formula & space group & system & theory & remark & result \\
\hline
clean (110)-oriented NiAl surface & - & F atom (bonded to Si, and to Al of the surface) of intact adsorbed SiMe3F, surface coverage 1.08 nm⁻² & r2SCAN on r2SCAN+rVV10 geometries & - & Bader effective charge of fluorine in the ground state -0.94 e \\
the gas-phase ion-pair formation e⁻ + IrH2Cl → IrH2⁺ + Cl⁻ + e⁻ & - & - & ωB97M-V//ωB97X-D3(BJ) & not checked against measurements & thermochemical threshold E$_{th}$(0 K) 8.57 eV \\
a stack of monoclinic HfO2(010) between W(110) electrodes & - & interface 1 & LAK & one small model of the interface; the same calculation in HSE06 failed its lab check & electron Schottky barrier height at the metal/oxide interface 1.17 eV \\
SiI$_2$ on Co/Si-terminated CoSi(100) & - & - & RPBE//rev-vdW-DF2 & the same calculation in rev-vdW-DF2 missed its lab check on binding energies; some starts fell apart, so it may be short-lived & harmonic Gibbs free energy of adsorption at 10 Pa and 200 °C -1.03 eV; harmonic Gibbs free energy of adsorption at 10 Pa and 300 °C -0.76 eV; harmonic Gibbs free energy of adsorption at 10 Pa and 400 °C -0.49 eV \\
amorphous SiO$_2$ with 4.1 OH per 100 Å² of surface & - & MoOCl4 adsorbed on a full inhibitor layer of bis(dimethylamino)dimethylsilane (bound by SiMe2(NMe2)2 + H* → SiC4H12N* + C2H7N; 2.1 per nm²), 1.45 nm² of surface per supercell & transition-state theory on r2SCAN+rVV10 & not checked against measurements; one patch of a glass that a learned potential made; the adsorbed precursor is ionized, so this holds only at about one per cell; the slab has a lower form; with estimated vibrations & Arrhenius E$_a$ for molecular desorption at 400 °C 0.72 eV; lg(A/s⁻¹) for desorption of the undissociated molecule, T = 400 °C 16.6; log10 of the rate constant for non-dissociative desorption in s⁻¹ at 250 °C 9.6; log10 of the rate constant for non-dissociative desorption in s⁻¹ at 400 °C 11.2; log10 of the rate constant for non-dissociative desorption in s⁻¹ at 550 °C 12.1 \\
Si & - & Mn$_{i}$, total magnetic moment 5 μB for q = +2 and 4 μB for q = +1 & r2SCAN & - & offset ΔQ of the potential energy curve minima for charge states +2 and +1 0.93 amu^½ Å; largest atom displacement on changing charge state, +2/+1 0.07 Å \\
bare (001) face of TiSi$_2$ in the C54 structure (Strukturbericht notation) & - & reaction C4H10O3P* → C4H10O2P* + O* at a full inhibitor layer of butylphosphonic acid (bound by BuPO3H2 → PC4H10O3* + H*; 3.8 per nm²), 1.57 nm² of surface per supercell & transition-state theory on r2SCAN+rVV10 & this method missed its lab check on layers' densities and losses; a higher saddle may lie on the way; the products may lie far above their lowest places; the slab has a lower form & log10 of the rate constant of the reverse reaction in s⁻¹ at 250 °C 0.4 \\
amorphous Ga2O3 & - & Ga atom (bonded to 5 O; 2.69 Å from the defect) at interstitial H (charge +1; as a hydroxyl; nearest metals Ga at 2.3 Å, Ga at 2.4 Å, Ga at 2.5 Å, Ga at 2.7 Å and Ga at 3.1 Å) & r2SCAN & such values missed their lab check; a learned potential made the glass & nuclear quadrupole coupling constant C_Q of ⁷¹Ga -17.0 MHz; EFG tensor asymmetry 0.78 \\
MoSi2 & I4/mmm & free-standing 0.68 nm thick (110) film, 3 atomic layers, with 5.6 Cl atoms/nm² adsorbed in an ordered layer on the top face, 300 K, current along [1-10] & r2SCAN & not checked against measurements & Sharvin conductance per width G$_{Sh}$/W at a Fermi-level offset of -0.2 eV 2.81 G₀/nm; Sharvin conductance per width G$_{Sh}$/W at a Fermi-level offset of -0.1 eV 4.17 G₀/nm; Sharvin conductance per width G$_{Sh}$/W at a Fermi-level offset of +0.1 eV 5.26 G₀/nm; Sharvin conductance per width G$_{Sh}$/W at a Fermi-level offset of +0.2 eV 4.70 G₀/nm \\
pseudomorphic In0.5Al0.5As on In0.5Ga0.5As(001) & - & mean line of the regular In atoms inside the In0.5Al0.5As in a stack & PBEsol ΔSCF on HSE06 geometries & one small model of the interface; the alloy is an ordered stand-in; includes this model's interface dipole & In 3d core-electron binding energy shift (ΔCEBE) from gas-phase InCl$_3$ (vacuum-level reference) to the solid (In$_{0.5}$Ga$_{0.5}$As VBM reference) -8.94 eV \\
RhI⁻ + O dissociation channel of isolated RhOI⁻ & - & - & ωB97M-V//ωB97X-D3(BJ) & not checked against measurements; unsure, as CCSD(T) disagrees & dissociation energy (T = 0 K) 4.83 eV \\
amorphous Al2O3 with 7.2 F per nm² & - & ligand transfer F* + SnCl4 → Cl* + SnFCl3, which hands Cl to a top Al atom (originally bonded to 2 O and 2 F), 1.11 nm² cell & r2SCAN+rVV10 & one patch of a glass that a learned potential made; the surface is metastable, as it has a lower form & net Bader charge on the reacting F atom at the saddle point -0.84 e; net Bader charge on the reacting Sn atom at the saddle point 2.25 e; net Bader charge on the reacting Cl atom at the saddle point -0.73 e \\